Simulation summary

* CoMnO3(OH) (space group Pm), pair: Co Mn: PET-OMATPES, in a cluster expansion on structures that the potential relaxed and DFT didn't (remark: or higher) temperature of full disorder by a learned potential's cluster expansion 4000 K